Calculations on nickel at the hafnium position in monoclinic HfO2 (charge +1, spin 1/2, about C1 symmetry, nucleus: O with 3 Hf at 2.03 to 2.16 Å, 3.01 Å from the atom with the most spin) with DFT-HSE06 (remark: a lower, rearranged state exists; the ground state is unsure) yield an isotropic ¹⁷O hyperfine constant A_iso of -2.90 MHz, a ¹⁷O anisotropic HFCC A_aniso (A∥ = A_iso + 2A_aniso) of -3.36 MHz, an eQV_zz/h at the ¹⁷O nucleus of -1.04 MHz, an EFG asymmetry parameter η of 0.81, a site spin magnetisation (Voronoi-cell integration) of 0.017 electrons and an atomic p spin population ρp (PAW sphere) of 0.016 electrons.

With DFT-HSE06, we obtain for technetium at the silicon position in low quartz (O2Si) (charge +2, spin 1/2, about C2 symmetry, nucleus: O with 1 Si at 1.74 Å and 1 Tc at 1.74 Å, 1.74 Å from the atom with the most spin, mean of 2 alike) an isotropic ¹⁷O hyperfine constant A_iso of -8.50 MHz, a ¹⁷O anisotropic HFCC A_aniso (A∥ = A_iso + 2A_aniso) of -20.2 MHz, an eQV_zz/h at the ¹⁷O nucleus of -4.69 MHz, an EFG asymmetry parameter η of 0.60, a site spin magnetisation (Voronoi-cell integration) of 0.098 electrons and a s contribution to the site's PAW-sphere spin magnetisation of 0.002 electrons.

Calculations on arsenic at the aluminum position in α-Al2O3 [No. 167] (charge +1, spin 1/2, about C3 symmetry, nucleus: O with 3 Al at 1.89 to 2.02 Å and 1 As at 2.00 Å, 2.0 Å from the atom with the most spin, mean of 3 alike) with DFT-HSE06 (remark: this charge is never the stable one) yield an isotropic ¹⁷O hyperfine constant A_iso of -44.5 MHz, a ¹⁷O anisotropic HFCC A_aniso (A∥ = A_iso + 2A_aniso) of -14.2 MHz, a site spin magnetisation (Voronoi-cell integration) of 0.080 electrons, a s contribution to the site's PAW-sphere spin magnetisation of 0.005 electrons and an atomic p spin population ρp (PAW sphere) of 0.066 electrons.